r2SCAN+rVV10 predicts that rhombohedral RhSiTe<sub>3</sub> (R-3) has an exfoliation energy of 19.4 meV/Å², an exfoliation energy of 77 meV/atom and a layer ionisation energy of 5.14 eV.